Calculated properties

At the optB88-vdW//rev-vdW-DF2 level, splitting of chemisorbed AlCl2I into adsorbed AlCl2 and an iodine adatom on Al-terminated Al3Ti(110) (remark: this method puts whole depositions too far uphill) shows a reaction energy relative to isolated adsorbed species, without coadsorbate interactions of 0.08 eV.
At the HSE06-D3(BJ)//r2SCAN+rVV10 level, the reaction O-Zr(NMe2)3* → O-ZrH(NMe2)2* + MeN=CH2 (β-hydride elimination; following O-H* + Zr(NMe2)4 → O-Zr(NMe2)3* + HNMe2; the grafted Zr is bonded to one O and one OH of the surface) on hydroxylated α-cristobalite SiO2(101) with 4.9 single silanols per nm² (1.63 nm² slab cell) (remark: not checked against measurements) shows a reaction energy with products at infinite separation of 2.41 eV, a ΔEr at the best site identified, products at infinite separation of 2.37 eV, an energy of reaction to the adsorbed products (desorption not included) of 1.45 eV and a desorption energy of the gaseous product of 0.96 eV.
At the RPBE//r2SCAN+rVV10 level, the reaction SiH2(g) + H* → SiH3* (insertion in a surface bond) at a surface Si atom on Si(001)-(2×1)-H surface with the in-plane lattice strained +3.0% from its unstrained value (2.51 nm² slab cell) (remark: not checked against measurements; a structure isn't fully relaxed) shows an energy of the product relative to the separated reactants of -2.48 eV.
According to optB88-vdW//rev-vdW-DF2, the reaction CH2CNH* → CH2CN* + H* on Ni-terminated δ-Ni2Si(100) (axes b < a < c) (remark: not checked against measurements) has a reaction energy relative to isolated adsorbed species, without coadsorbate interactions of 0.00 eV.